First-principles data

[ωB97M-V/C-PCM//B3LYP-D4] splitting of the Ge-Ge bond by aqueous F⁻ in the Ge(OH)2F-GeH3 cluster representing germanium, associative pathway, 3 additional explicit waters, etchant concentration 1 mol/L (remark: this method missed its lab check): Gibbs energy of the third intermediate relative to the separated reactants (with the bond broken and a new group on the center, 25 °C) = 87.2 kJ/mol, Gibbs energy of the fourth transition state relative to the separated reactants (2 H transfers, 25 °C) = 103.4 kJ/mol, Gibbs energy of the product complex relative to the separated reactants (25 °C) = -24.4 kJ/mol
[r2SCAN-D4/SMD//B3LYP-D4] Si–N bond cleavage by F⁻ in the silicon nitride cluster model SiF3-NHSi(NH2)3 in aqueous solution, associative pathway, 3 additional explicit waters, etchant concentration 1 mol/L (remark: this method missed its lab check): Gibbs energy of the third intermediate relative to the separated reactants (adduct, 25 °C) = -5.4 kJ/mol, Gibbs energy of the fourth transition state relative to the separated reactants (H transfer, 25 °C) = -0.2 kJ/mol, Gibbs energy of the fourth intermediate relative to the separated reactants (adduct, 25 °C) = -55.2 kJ/mol, Gibbs energy of the fifth transition state relative to the separated reactants (Si-N breaks, 25 °C) = -30.5 kJ/mol, Gibbs energy of the product complex relative to the separated reactants (25 °C) = -56.8 kJ/mol